Simulation summary

With r2SCAN+D3(BJ)-ATM, we obtain for the (11-20) surface of RhAl3S6 (R-3) (12.0 Å film) a VBM depth below vacuum of 6.56 eV.
Calculations on the (010) surface of MgCu2SiSSe3 (Cm) (7.9 Å film) with HSE12 yield a VBM depth below vacuum of 6.53 eV.
Calculations on a (100) slab of MgCd2Hg2Se5 (I-4m2) (film thickness 6.5 Å) with mTASK yield a VBM depth below vacuum of 5.49 eV.
With HSE06@PBE, we obtain for a (001) slab of powellite (calcium molybdate) (film thickness 8.5 Å) a VBM depth below vacuum of 8.58 eV.
Calculations on a neutral Cl vacancy in a sheet of CoCl3 (32-atom cell) with DFT (r2SCAN) (remark: doubtful) yield a VBM depth below vacuum of 6.89 eV.
With DFT (PBEsol), we obtain for the (100) surface of Cs2SnCl2At2 (I4/mmm) (5.6 Å film) a VBM depth below vacuum of 5.00 eV.
Calculations on the (001) surface of SrMgSn (Pnma) (4.4 Å film) with PBEsol+D3(BJ) yield a VBM depth below vacuum of 2.08 eV.
Calculations on the (100) surface of Ag2S3 (Fdd2) (6.0 Å film) with DFT (PBEsol) yield a VBM depth below vacuum of 5.57 eV.